compound  symmetry  system  theory  result
Mn3Fe2Ge3  P63/mcm, hexagonal  Mo_{Fe}, 1 in 8  r²SCAN  lattice constant a 7.215 Å; lattice constant c 4.944 Å; mean distance from the doped site to its 8 nearest neighbours 2.575 Å; change in volume per atom 1.748 %
Ba2LaNbO6  C2/m  Rb substituting for Ba, 1 in 6  r²SCAN  lattice constant a 10.57 Å; lattice constant b 6.108 Å; lattice constant c 6.158 Å; mean distance from the doped site to its 5 nearest neighbours 3.011 Å; change in volume per atom 0.505 %
HfZrAg  I4mm  Ti substituting for Zr, 1 in 9  r²SCAN  lattice constant a 3.221 Å; lattice constant c 11.95 Å; mean distance from the doped site to its 12 nearest neighbours 3.078 Å; change in volume per atom -1.022 %
Ba2CaAu  R3m, rhombohedral  Rb_{Ba} (12-fold site), 12.5% Rb  r²SCAN  lattice constant a 4.551 Å; lattice constant c 32.74 Å; mean distance from the doped site to its 12 nearest neighbours 4.589 Å; change in volume per atom 2.150 %
ilmenite-type ZnSnO3  -  Nb_{Sn}, 1 in 8  r²SCAN  lattice constant a 5.316 Å; lattice constant c 14.08 Å; mean distance from the doped site to its 6 nearest neighbours 2.020 Å; change in volume per atom 0.801 %
W2N3  Cm, monoclinic  Mn_{W} (site 1 of 3), 1 in 12  r²SCAN  lattice constant a 4.959 Å; lattice constant b 8.555 Å; lattice constant c 5.316 Å; mean distance from the doped site to its 6 nearest neighbours 2.008 Å; change in volume per atom -1.471 %
Ca4Au5In  P4/mmm  -  r²SCAN  lattice constant a 3.603 Å; lattice constant c 17.57 Å; density 9.173 g/cm³; mean distance to the nearest neighbour 3.082 Å; shortest distance between two atoms 3.004 Å
In2Al5P3As4  P1, triclinic  -  PBEsol  lattice constant a 4.033 Å; lattice constant b 4.034 Å; lattice constant c 23.17 Å
cubic Laves phase TaCr2  -  Bi_{Cr}, 1 in 16  r²SCAN  lattice constant a 6.978 Å; mean distance from the doped site to its 6 nearest neighbours 2.641 Å; change in volume per atom 3.701 %
Ba3SiO5  P-43m, cubic  Al_{Si}, 1 in 4  r²SCAN  lattice constant a 5.491 Å; mean distance from the doped site to its 4 nearest neighbours 1.780 Å; change in volume per atom 0.130 %
Y2MnNi4P3  P-4m2  -  r²SCAN  lattice constant a 3.857 Å; lattice constant c 9.652 Å
Y3GaSi3  Imm2, orthorhombic  -  r²SCAN  lattice constant a 3.888 Å; lattice constant b 4.242 Å; lattice constant c 17.81 Å